According to r2SCAN, VWFe (P4/nmm, #129) has a formation energy of -0.06 eV atom⁻¹. According to r2SCAN, LaPtAuCd2 (I4mm) has a formation energy of -0.71 eV atom⁻¹. According to r²SCAN+rVV10, Hg(SeH)Br (Cm) has a formation energy of -0.24 eV atom⁻¹. According to r2SCAN, Sr2SiO4 (P21/m, #11) has a formation energy of -3.20 eV atom⁻¹. Experimentally, Sr2SiO4 (phase not stated) has a formation enthalpy of -2305 kJ/mol. At the r²SCAN+rVV10 level, RbNbS3 (Cmc21, #36) shows a formation energy of -1.28 eV atom⁻¹. According to r2SCAN, Fr2RbSiF7 (Cmmm, #65) has a formation energy of -3.29 eV atom⁻¹. At the r2SCAN level, Cr2Pd5Pt5 (C2/m, #12) shows a formation energy of -0.20 eV atom⁻¹. At the r2SCAN level, natrochalcite (NaCu2H3S2O10) shows a formation energy of -1.33 eV atom⁻¹. According to r²SCAN+rVV10, Fr2PoCl6 (Fm-3m, #225) has a formation energy of -1.68 eV atom⁻¹. At the r2SCAN level, Hf10RuSb5 (I422) shows a formation energy of -0.56 eV atom⁻¹. At the r²SCAN+U level, Li4NiGeO6 (C2, #5) shows a formation energy of -1.91 eV atom⁻¹. According to r²SCAN+rVV10, Cs2TeSe4 (C2/m) has a formation energy of -0.78 eV atom⁻¹. According to r2SCAN, Na3MoO4F (Pnma, #62) has a formation energy of -2.38 eV atom⁻¹. According to r2SCAN, V6MnNi (P4/mmm, #123) has a formation energy of -0.08 eV atom⁻¹. At the r2SCAN level, LiAgS (Cmme) shows a formation energy of -0.83 eV atom⁻¹. According to r2SCAN, CsK(NO3)2 (C2/c, #15) has a formation energy of -1.05 eV atom⁻¹. At the r2SCAN level, AgNi4S8 (F-43m) shows a formation energy of -0.30 eV atom⁻¹. According to r²SCAN+U, CuCdCr4O8 (I-4m2, #119) has a formation energy of -2.01 eV atom⁻¹. According to r2SCAN, TiVAs (Pnma) has a formation energy of -0.88 eV atom⁻¹. At the r2SCAN level, RuInSn2 (Cmcm, #63) shows a formation energy of -0.10 eV atom⁻¹. According to r²SCAN+rVV10, KBaScCl6 (P-31c, #163) has a formation energy of -2.60 eV atom⁻¹. According to r2SCAN, Hf2Ni2Sn (P4/mbm, #127) has a formation energy of -0.57 eV atom⁻¹. At the r²SCAN+rVV10 level, CsCePdS3 (P21/m, #11) shows a formation energy of -1.50 eV atom⁻¹. At the r2SCAN level, Al2(B3O7)(OH) (Pnma, #62) shows a formation energy of -2.69 eV atom⁻¹.